Simulation summary

- sapphire (alumina), calcium at the aluminum position next to calcium at the aluminum position, charge -1, spin 1/2, about C1 symmetry, nucleus: Al with 6 O at 1.85 to 1.98 Å, 2.76 Å from the atom with the most spin: HSE06 ²⁷Al quadrupolar coupling constant -2.63 MHz, η_Q 0.86, integrated spin magnetization in the atom's Voronoi volume -0.005 electrons, s-orbital spin population in the atom's PAW sphere -0.001 electrons, site-projected net spin of p character (PAW sphere) -0.002 electrons, atomic d spin population ρ_d (PAW sphere) -0.001 electrons